DFT results

Cs2Pb2ClBr5 (space group Fmm2) by DFT-LDA -> bulk modulus 26 GPa
Al2PSb (space group Ima2) by DFT (PBEsol) -> volume 24.6 Å³ per atom